PBEsol run on Lu2FeO4 in I4/mmm, #139, on the lattice of La2FeO4 finished: average distance from each atom to its closest neighbor = 2.061 angstrom, ⟨d⟩ from the Lu site to its 9 NNs = 2.619 angstrom
r2SCAN run on Ti3W3Al2C4 in P3m1, #156, +1.6% uniaxial strain along [0001], other dimensions held finished: average distance from each atom to its closest neighbor = 2.239 angstrom, min. W–1NN distance = 2.113 angstrom, longest W–X distance (X = first-shell neighbor) = 2.133 angstrom